## KAgSe (P63/mmc)
DFT-HSE06 results
calculated VBM–CBM gap: 1.13 eV

## tetragonal CsAuI3 perovskite (I4/mmm)
r2SCAN+rVV10 results
formation enthalpy: -0.82 eV/atom